Simulation summary

[HSE06+BSE] NaGaCl3Br in Cm, Cm order with 50% unlike pairs (remark: doubtful: a label or description may not fit the structure that was computed): binding energy of the lowest Q = 0 exciton = 1.508 eV
[HSE06+BSE] C8H6Se2 in P21/c: binding energy of the lowest Q = 0 exciton = 0.855 eV, lowest optically allowed excitonic transition energy = 2.626 eV